crystal, space group, system, functional, remark, result
tetragonal YScIn6, No. 123, -, DFT-LDA, -, DOS within ~0.2 eV of EF 0.449 states/eV per atom
Rh5PtNi4, P3m1, -1.2% uniaxial strain along [0001], HSE12, "doubtful: the cells may be in different spin or electronic states, so their differences needn't come from the stated change", DOS within ~0.2 eV of EF 0.294 states/eV per atom; spin polarization around the Fermi energy -7.62 %; maximum atom-resolved spin moment 1.552 Bohr magnetons